First-principles data

PBEsol run on RhAl (Pm-3m), randomly placed Ru atoms on Rh sites, 2.8 per 100 lattice sites, or 6% of the Rh sites finished: smallest nearest-neighbour separation between ruthenium atoms = 3.01 angstrom, smallest separation between any ruthenium atom and its nearest rhodium neighbour = 2.97 angstrom, smallest separation between any ruthenium atom and its nearest aluminum neighbour = 2.54 angstrom, smallest nearest-neighbour separation between rhodium atoms = 2.95 angstrom, smallest separation between any rhodium atom and its nearest aluminum neighbour = 2.55 angstrom, smallest nearest-neighbour separation between aluminum atoms = 2.92 angstrom